First-principles data

formula	symmetry	system	method	calculated band gap [eV]	experiment
AlGaTe<sub>2</sub>Se	Cm, monoclinic	-	HISS	0.9	-
ordered Si<sub>0.5</sub>Ge<sub>0.5</sub>	P-6m2, hexagonal	-	PBE0-1/3	2.0	Si0.5Ge0.5 (alloy, amorphous): optical gap = 1.45 eV (film, hydrogenated a-Si,Ge:H, about 50 at.% Ge, glow discharge, Tauc plot)
AgIn3As2Se2	P-4m2	-	PBEsol0	1.1	-
BeZnO2	I-42d	-	HSE06	4.6	-
Pd<sub>6</sub>ZrHf<sub>2</sub>Mg<sub>3</sub>	Immm, orthorhombic	-	HSE06	0.0	-
Hg<sub>4</sub>CdSSe<sub>4</sub>	I-4m2, tetragonal	-	LDA	0.0	-
Al<sub>2</sub>Co<sub>7</sub>	P-3m1, trigonal	-	PBEsol+DMFT	0.0	-
SnNbSe<sub>2</sub>	P-6m2, hexagonal	-	HSE06	0.0	-
CaWO4	I41/a	at 3 GPa	PBEsol	4.1	-
Cs2ZnO2	Ibam	-	HSE06	3.4	-
Li<sub>4</sub>Cs<sub>2</sub>PSb	Pmm2, orthorhombic	-	HSE06	1.2	-
BiSnBa<sub>2</sub>O<sub>6</sub>	Fm-3m, cubic	-	N12-SX	0.0	-
Al<sub>2</sub>InAs<sub>2</sub>P	Cm, monoclinic	-	DD-r²SCANH+SOC	1.7	-
wurtzite BeS	P63mc	at 3 GPa	HSE06	4.6	BeS (F-43m) at ambient pressure: band gap = 5.5 eV
CdSe	P4<sub>2</sub>/mnm, tetragonal	-	HSE06	1.7	CdSe (P63mc): band gap = 1.7 eV (bulk)
Cu<sub>2</sub>Mg<sub>3</sub>Sr	P6/mmm, hexagonal	-	HSE12	0.0	-
AgMgCa	I4mm, tetragonal	-	HSE06	0.0	-
WRu3N4	Pmm2	-	optB88-vdW	0.0	-
Rb<sub>3</sub>CsTeHI	Imm2, orthorhombic	+1.5% shear deformation between [100] and [010]	r²SCAN+D4	2.5	-
Al<sub>4</sub>PAs<sub>2</sub>Sb	P-42m, tetragonal	uniaxial [110] strain of -1.2%	AM05	0.6	-
Pt<sub>4</sub>Zr<sub>3</sub>Sb<sub>4</sub>	I-42m, tetragonal	-	HSE06	1.4	-
Mg3Sb2	P-3m1	+1% uniaxial strain along [0001]	HSE06	0.6	unstrained Mg3Sb2 (P-3m1): band gap = 0.82 eV (0 K)
Sc2HfPd	P4/mmm	-	PBEsol	0.0	-
Ti<sub>2</sub>PbO<sub>5</sub>	Pmmn, orthorhombic	lattice fixed to that of CaTi<sub>2</sub>O<sub>5</sub>	evGW@r²SCAN	5.0	-
Zn<sub>3</sub>MgNa<sub>2</sub>Rb<sub>2</sub>As<sub>4</sub>	Fmm2, orthorhombic	4.5 GPa	HSE06	1.2	-
SiSe<sub>2</sub>	Ibam, orthorhombic	-	PBEsol	1.9	SiSe2 (phase not stated): band gap = 2.4 eV
Cd<sub>2</sub>Au<sub>3</sub>	I4/mmm, tetragonal	-	r2SCAN	0.0	-
FrGe2F5	I4/mmm	-	HSE06	3.8	-
CoMnSi<sub>4</sub>	P4/mmm, tetragonal	-	r2SCAN	0.0	-
Ti3N4	R-3m	-	r²SCAN+SOC	0.0	Ti3N4 (phase not stated): optical gap = 0.93 eV
TlGeI3	R-3	on the lattice of TlSnI3	HISS	3.6	-
TiHfN<sub>2</sub>S	I4mm, tetragonal	(001) plane strained biaxially by -1%	LC-ωPBE+SOC	6.5	-